Calculated properties

r2SCAN meta-GGA gives La2Ir2Be in #15 a density of 10.67 g/cm³, an energy above competing phases of 58 meV/atom, a cohesive energy of 5.84 eV/atom and a states at Fermi level of 0.55 per eV per atom. r2SCAN+rVV10 gives ScCuSn in #186 a density of 6.67 g/cm³, an energy above competing phases of 12 meV/atom, a cohesive energy of 4.55 eV/atom and a states at Fermi level of 0.15 per eV per atom. r2SCAN meta-GGA predicts that MgTa2N4 in #63 has a density of 9.45 g/cm³, an energy above competing phases of 89 meV/atom and a cohesive energy of 6.46 eV/atom. r2SCAN meta-GGA gives MnCo7Si16 in #225 (non-spin-polarized) a density of 5.03 g/cm³, a cohesive energy of 4.95 eV/atom and a states at Fermi level of 0.49 per eV per atom.